Formula; System; Method; Remark; Result
amorphous In-Ga oxide (In:Ga = 2:1); "O atom (bonded to 2 In and 1 Ga; 3.06 Å from the defect) at an O vacancy (charge +2; the missing O was bonded to 2 In and 2 Ga; nearest metals Ga at 2.2 Å, In at 2.6 Å, In at 2.7 Å, Ga at 2.7 Å and Ga at 3.4 Å)"; LAK on r2SCAN geometries; "such values missed their lab check; a learned potential made the glass"; nuclear quadrupole coupling constant C_Q of ¹⁷O 4.02 MHz
amorphous In-Ga-Zn oxide (In:Ga:Zn = 5:1:6); "O atom (bonded to 1 In, 1 Ga and 1 Zn; to 2 In, 1 Ga and 1 Zn without the defect; 2.60 Å from the defect) at an O vacancy holding two H (charge +2; as one H on metal and a hydroxyl; the missing O was bonded to 2 In and 1 Ga; nearest metals Ga at 1.7 Å, In at 2.1 Å, Zn at 3.2 Å, In at 3.3 Å and Zn at 3.4 Å)"; LAK on r2SCAN geometries; "such values missed their lab check; a learned potential made the glass"; nuclear quadrupole coupling constant C_Q of ¹⁷O 4.15 MHz
non-crystalline In–Ga–Zn oxide with [In]:[Ga]:[Zn] = 1:3:2; "O atom (bonded to 2 Ga and 2 Zn; 3.82 Å from the defect) at interstitial H (charge -1; as H on metal; nearest metals Zn at 1.7 Å, Zn at 1.7 Å, Zn at 2.4 Å, Zn at 3.1 Å and In at 3.1 Å)"; HSE06 on r2SCAN geometries; "such values missed their lab check; a learned potential made the glass; usually not the lowest form at this charge; the sign means little, as η is near 1"; nuclear quadrupole coupling constant C_Q of ¹⁷O -2.27 MHz
low-density a-InGaZnO4 (ρ = 5.24 g/cm³); O atom (bonded to 3 In and 1 Ga at 1.89 to 2.29 Å), defect-free, quenched sample 6; r2SCAN with semicore states; "such values missed their lab check; a learned potential made the glass"; nuclear quadrupole coupling constant C_Q of ¹⁷O 2.24 MHz
amorphous In-Ga-Zn oxide (In:Ga:Zn = 3:1:2); "O atom (of a hydroxyl; neighbours In at 2.17 Å (which has 6 O), In at 2.19 Å (5 O); H at 0.981 Å; 0.98 Å from the defect) at interstitial H (charge -1; as a hydroxyl; nearest metals In at 2.6 Å, In at 2.7 Å, In at 3.0 Å, In at 3.0 Å and In at 3.1 Å)"; LAK on r2SCAN geometries; "such values missed their lab check; a learned potential made the glass; the structure isn't a minimum in HSE06; it may ionize in a larger cell; metals trap two of the electrons, and in HSE06 such forms are almost never as stable as charge +1; includes a lasting rearrangement of the glass"; "nuclear quadrupole coupling constant C_Q of ¹⁷O -5.95 MHz; quadrupolar asymmetry parameter ηQ 0.49"
non-crystalline In–Ga–Zn oxide with [In]:[Ga]:[Zn] = 4:1:1; "O atom (bonded to 2 In and 2 Ga; 2.93 Å from the defect) at an O vacancy holding one H (charge -1; as H on metal; the missing O was bonded to 3 In and 1 Zn; nearest metals Ga at 1.7 Å, In at 1.7 Å, In at 2.5 Å, In at 2.9 Å and Zn at 3.2 Å)"; LAK on r2SCAN geometries; "such values missed their lab check; a learned potential made the glass; metals trap two of the electrons, and in HSE06 such forms are almost never as stable as charge +1"; nuclear quadrupole coupling constant C_Q of ¹⁷O 3.36 MHz
non-crystalline In–Ga–Zn oxide with [In]:[Ga]:[Zn] = 2:1:1; "O atom (bonded to 1 In and 2 Zn; 3.70 Å from the defect) at an O vacancy holding one H (charge +1; as H on metal; the missing O was bonded to 3 In and 1 Zn; nearest metals In at 1.9 Å, In at 2.5 Å, Zn at 2.6 Å, In at 2.7 Å and In at 3.3 Å)"; LAK on r2SCAN geometries; "such values missed their lab check; a learned potential made the glass; includes a lasting rearrangement of the glass"; nuclear quadrupole coupling constant C_Q of ¹⁷O 3.76 MHz
a-InGaO (In:Ga = 1:5); O atom (bonded to 1 In and 2 Ga at 1.86 to 2.08 Å), defect-free, quenched sample 1; LAK on r2SCAN geometries; "such values missed their lab check; a learned potential made the glass"; nuclear quadrupole coupling constant C_Q of ¹⁷O 4.49 MHz
non-crystalline In–Ga–Zn oxide with [In]:[Ga]:[Zn] = 1:2:1; "O atom (bonded to 1 In, 1 Ga and 1 Zn; 3.98 Å from the defect) at an O vacancy (charge +2; the missing O was bonded to 3 Ga; nearest metals Ga at 2.5 Å, Ga at 2.6 Å, Ga at 2.8 Å, Zn at 3.5 Å and Ga at 3.6 Å)"; LAK on r2SCAN geometries; "such values missed their lab check; a learned potential made the glass; includes a lasting rearrangement of the glass"; nuclear quadrupole coupling constant C_Q of ¹⁷O 4.80 MHz
non-crystalline In–Ga–Zn oxide with [In]:[Ga]:[Zn] = 2:1:2; "O atom (bonded to 1 In, 1 Ga and 2 Zn; 3.99 Å from the defect) at interstitial H (charge -1; as H on metal; nearest metals Ga at 1.6 Å, Ga at 2.1 Å, Zn at 2.9 Å, Ga at 3.2 Å and Ga at 3.2 Å)"; LAK on r2SCAN geometries; "such values missed their lab check; a learned potential made the glass; usually not the lowest form at this charge"; nuclear quadrupole coupling constant C_Q of ¹⁷O 2.94 MHz
amorphous In-Ga-Zn oxide (In:Ga:Zn = 3:2:1); "O atom (bonded to 2 In and 1 Ga; 3.05 Å from the defect) at an O vacancy (charge 0; the missing O was bonded to 3 In and 1 Ga; nearest metals Ga at 1.4 Å, In at 1.8 Å, In at 2.3 Å, In at 2.9 Å and Ga at 3.7 Å)"; HSE06 on r2SCAN geometries; "such values missed their lab check; a learned potential made the glass; the structure isn't a minimum in HSE06"; nuclear quadrupole coupling constant C_Q of ¹⁷O 4.79 MHz
a-InGaO (In:Ga = 3:1); "O atom (bonded to 4 In; 2.91 Å from the defect) at interstitial H (charge -1; as a hydroxyl; nearest metals In at 2.6 Å, In at 2.6 Å, In at 2.6 Å, In at 2.8 Å and In at 3.1 Å)"; r²SCAN; "such values missed their lab check; a learned potential made the glass; it may ionize in a larger cell; metals trap two of the electrons, and in HSE06 such forms are almost never as stable as charge +1; includes a lasting rearrangement of the glass"; "nuclear quadrupole coupling constant C_Q of ¹⁷O 2.54 MHz; quadrupolar asymmetry parameter ηQ 0.42"